Simulation summary

compound	system	functional	remark	log10(reaction probability per collision from the gas) at 300 °C, site blocking by the layer ignored
the reaction HCOOH* → HCO* + OH* on Mo(110) precovered with 7.1 F per nm²	1.12 nm² cell	harmonic transition-state theory on r2SCAN+rVV10//rev-vdW-DF2	the same calculation in rev-vdW-DF2 missed its lab check on clean surfaces' barriers; the barrier may be too high, as the path starts above the reactants' lowest state; the layer rearranges into a higher form than its reference, and a lower one may exist; any barrier to entering the layer is left out	0.0
the reaction Ir(EtCp)(cod)* → Ir(cod)* + (EtCp)* on Ir(111) precovered with 0.6 (EtCp) per nm²	1.61 nm² cell, cod: 1,5-cyclooctadiene	harmonic transition-state theory on RPBE//rev-vdW-DF2	a lower path, on which other bonds change too, may exist; any barrier to entering the layer is left out; the saddle is mainly another motion than the bond's breaking; may be too fast, as any rise to the separated fragments isn't counted	-22.5
reaction Cu(dmap)2* → Cu(dmap)* + dmap* on Al-terminated θ-CuAl2(001) precovered with 1.6 dmap per nm²	1.83 nm² cell, dmap: 1-dimethylamino-2-propoxide	harmonic transition-state theory on optB88-vdW//rev-vdW-DF2	the same calculation in rev-vdW-DF2 missed its lab check on clean surfaces' barriers; the surface itself rearranges; the layer rearranges into a higher form than its reference, and a lower one may exist; the barrier may be far too high, as the top wasn't joined to the reactant; no saddle, as the path falls straight to the products; may be too fast, as any rise to the separated fragments isn't counted	0.0
reaction Ni(PF3)4* → Ni(PF3)3* + PF3* on Al/Ni-terminated NiAl(110) precovered with 4.9 Al(CH3) per nm²	lateral cell area: 1.64 nm²	harmonic transition-state theory on RPBE//rev-vdW-DF2	any barrier to entering the layer is left out; only an estimate, as no saddle converged	-25.6